Calculated properties

- SbTaO<sub>4</sub> in Cmc2<sub>1</sub>, #36: SevenNet-0+D3(BJ) (machine-learned potential) (remark: without LO-TO splitting) top zone-centre optical mode 857 cm⁻¹
- Hf<sub>3</sub>Si<sub>2</sub> in P4/mbm, #127, ε<sub>biax</sub> = -3% in the (110) plane: MACE-MPA-0 (machine-learned potential) (remark: without LO-TO splitting) top zone-centre optical mode 400 cm⁻¹
- YSc<sub>3</sub>S<sub>8</sub> in P1, #1: r²SCAN (remark: without LO-TO splitting) top zone-centre optical mode 526 cm⁻¹
- BiCuO4 in Cmmm, +0.5% biaxial strain in the (001) plane: PET-OMat-S (machine-learned potential) (remark: without LO-TO splitting) top zone-centre optical mode 532 cm⁻¹